First-principles data

formula  case  method  remark  E_rem, lowest value among the sites found, any ligands sourced from the surface [eV]
Si(100)(2×1)-H (one H atop each dimer atom) with 6.8 I per nm² substituted for H  removal of one surface atom as SiI4(g), 1.18 nm² surface cell  r²SCAN+rVV10  not checked against measurements; an upper bound  6.06